DD-PBE0 on HSE06 geometries run on 4H-SiC in P6₃mc, indium substitutional on silicon, 4H polytype, charge 0, spin 1/2, on the hexagonal site of Si, about C1 symmetry, nucleus: C with 4 Si at 1.88 to 1.89 Å, 5.93 Å from the atom with the most spin finished: ¹³C isotropic hyperfine parameter a_iso = 6.76 MHz, dipolar part of the ¹³C hyperfine interaction, (A∥ − A_iso)/2 = 8.81 MHz, Voronoi spin population of the atom = 0.077 electrons
DFT (LDA) run on Al–Ga co-doped polar o-phase ZrO₂ (Pca2_1) with Al on 6.25% and Ga on 6.25% of cation sites, compensated by vacancies on 3.12% of O sites, zero stress, single Zr₂₈Al₂Ga₂O₆₂ SQS, single domain, axis 1 ∥ long axis, axis 3 ∥ P (fluorite reference) (remark: not checked against measurements; the polar phase is strongly distorted) finished: piezoelectric coefficient d33 = -6.0 pm/V, piezoelectric coefficient d31 = 14.4 pm/V, piezoelectric coefficient d32 = -5.6 pm/V, piezoelectric coefficient d15 = 1.7 pm/V, piezoelectric coefficient d24 = 25.9 pm/V, effective piezoelectric coefficient d33,f of a clamped film along c = -4.23 pm/V
DFT-r2SCAN run on amorphous In-Ga-Zn-O (In:Ga:Zn = 3:1:1), In atom (neighbours O at 2.06, 2.09, 2.14, 2.21 and 2.35 Å; nearest metal Ga at 2.92 Å; 2.71 Å from the defect) at an O vacancy (charge +1; the missing O was bonded to 3 In and 1 Zn; nearest metals In at 2.1 Å, In at 2.3 Å, Zn at 2.6 Å, In at 2.7 Å and Zn at 2.9 Å) (remark: not checked against measurements; a learned potential made the glass; it may ionize in a larger cell; this method's Ga and In couplings were 30 to 70% too small in two measured radicals; the isotropic part lacks core polarization; this form is never the stable one in HSE06) finished: ¹¹⁵In isotropic hyperfine coupling constant = 237 MHz, ¹¹⁵In A-tensor principal value (smallest by absolute value) = 235 MHz, ¹¹⁵In A-tensor principal value (middle by absolute value) = 236 MHz, largest-magnitude principal value of the ¹¹⁵In hyperfine tensor = 242 MHz
DFT-r2SCAN run on diamond (C), calcium at a substitutional site, charge state -2 finished: distance between Ca and its 4 nearest C neighbours = 1.97 Å, harmonic calcium–carbon stretch constant for the 4 closest carbon atoms = 25.2 eV/Å²